DFT-LDA gives ZnSnO₃ (zinc metastannate) [R32] an effective mass of electrons of 0.19 m0. SCAN gives CsFe₂SiAs [I4mm] (↑↓↑↓ spin stacking of (110) planes) (remark: doubtful: it includes the strain energy of another functional's geometry) a ΔE relative to the FM-initialized calculation of 34.63 meV per Fe atom. GFN1-xTB (tight binding) gives GeSi₂N₄ [Cc] ((001)-plane biaxial strain: -0.75%) an effective mass of electrons of 0.71 m0. GGA-PBEsol predicts that Sc₄IrCuAl₂ [R3̄m] has a mean density of states in a window of roughly ±0.2 eV centred on EF of 0.609 states/eV per atom. rVV10 predicts that TlSbSTe [Pmm2] (remark: doubtful) has a mean density of states in a window of roughly ±0.4 eV centred on EF of 0.494 states/eV per atom. GGA-PBE gives Ba₂SnTiO₆ [Amm2] an effective mass of electrons of 0.43 m0. GGA-PBEsol predicts that PdPt₃Ni₄Si₈ [Pm] has an average volume per atom of 13.4 Å^3/atom. GFN1-xTB (tight binding) predicts that Mo3ReS4Se4 [P3m1] (remark: doubtful: it relaxed to a cell whose proportions differ from the given one's by over 8%; without LO-TO splitting) has a highest optical phonon frequency at Γ of 367 cm-1. PET-OMAD-S (machine-learned potential) gives Au₃Cu₃Sn₂ [Amm2] a formation energy per atom of -0.03 eV per atom. r²SCAN gives ordered Cd₀.₅Zn₀.₅S₀.₅Se₀.₅ [P3m1] ((112̄0)-plane biaxial strain: +3%) an average volume per atom of 24.8 Å^3/atom. PBE+U gives KNa₂CrO₃ [P4₂/mnm] an average volume per atom of 16.4 Å^3/atom. DFT-LDA gives Ruddlesden-Popper strontium orthotitanate a calculated direct gap Eg,dir of 2.088 eV.